DFT results

rev-vdW-DF2 run on F adatom on Si-precovered (10.1 per nm²), Si-terminated PtSi(011) (axes b < a < c), 1.58 nm² cell finished: shortest interfacial F–Si bond, adsorbate F to surface Si = 1.63 angstrom